Computed values

With r²SCAN, we obtain for Ba2MnVO6 (Pmm2) a net magnetic moment μ of 0.40 Bohr magnetons per atom.
With PBEsol, we obtain for ThCr2Si2-type Co₂BaAs₂ a net magnetic moment μ of 0.13 Bohr magnetons per atom.
With PBE, we obtain for the cobalt palladium arsenide Co₂Pd₃As (C2/m) a net magnetic moment μ of 0.53 Bohr magnetons per atom.
Calculations on the chromium tantalum carbide CrTaC₂ (P4/mmm) with PBE yield a net magnetic moment μ of 0.57 Bohr magnetons per atom.
Calculations on intermetallic SrCaMn₂Bi₄ (P4mm) with rSCAN (remark: not the ground state) yield a net magnetic moment μ of 1.10 Bohr magnetons per atom.
Calculations on intermetallic Mn₃Pt (P-4m2) (-2.25% (001) biaxial strain) with r²SCAN yield a net magnetic moment μ of 0.00 Bohr magnetons per atom.
With PBE+D3(BJ), we obtain for the tungsten vanadium rhenium sulfide WV₂ReS₈ (P-6m2) (+1.5% shear deformation between [1-100] and [0001]) a net magnetic moment μ of 0.12 Bohr magnetons per atom.
Calculations on the titanium vanadium oxide TiVO₄ (P2₁/c) (uniaxially strained by -2.4% along [100]) with PBE yield a net magnetic moment μ of 0.17 Bohr magnetons per atom.